We ran PBEsol + Landauer transport on F at the Σ3 (112)[1-10] symmetric tilt grain boundary (coherent twin) in bcc Mo (interstitial, 2.74 solute atoms per nm²) (remark: the same calculation in r2SCAN missed its lab check on pure metals' clean boundaries) and found that its specific resistance added to the clean boundary's is 0.243 fΩ m², its specific resistance is 0.885 fΩ m², its mean electron reflection probability is 52.3 % and its Landauer conductance per area is 0.5909 ×10¹⁵ S/m².
When interstitial H at an asymmetric Σ75 (3 -4 0)/(2 -11 10) GB in fcc Cu, 52.2° (site ranked 2 of 151 from the most stable by a learned potential, 1.04 solute atoms per nm²) is calculated with r2SCAN + Landauer transport (remark: this method missed its lab check on pure metals' clean boundaries), the specific resistance added to the clean boundary's is 0.027 fΩ m², the specific resistance is 0.222 fΩ m², the mean electron reflection probability is 20.6 % and the Landauer conductance per area is 0.9272 ×10¹⁵ S/m².
When an O atom in an interstitial site of the asymmetric 77° (9 -5 -4 -3)/(-3 8 -5 -7) GB in hcp Ru (site ranked 60 of 116 from the most stable by a learned potential, 1.09 solute atoms per nm²) is calculated with LAK + Landauer transport (remark: the same calculation in r2SCAN missed its lab check on pure metals' clean boundaries), the specific resistance added to the clean boundary's is 0.092 fΩ m², the specific resistance is 0.805 fΩ m², the mean electron reflection probability (incident from the (9 -5 -4 -3) grain) is 54.5 %, the mean electron reflection probability (incident from the (-3 8 -5 -7) grain) is 57.9 % and the Landauer conductance per area is 0.6984 ×10¹⁵ S/m².